DFT (r2SCAN) predicts that calcium dicarbide (No. 139) has a mean Ca Bader volume of 13.0 Å^3 and a mean C Bader volume of 17.4 Å^3.
r2SCAN+U gives MnMoO₃(SeO₃)·H₂O (No. 2) a Curie–Weiss temperature of -11 K.